Within r2SCAN meta-GGA, PtAuTeO6 (space group C2/c) is found to have an elastic stiffness C46 of 6.3 GPa. Within r2SCAN meta-GGA, Sr2Rh3IrGa4 (space group P-4m2) is found to have an elastic stiffness C11 of 163 GPa, an elastic stiffness C12 of 67.3 GPa, an elastic stiffness C13 of 90.9 GPa, an elastic stiffness C33 of 144 GPa, an elastic stiffness C44 of 37.8 GPa and an elastic stiffness C66 of 35.4 GPa.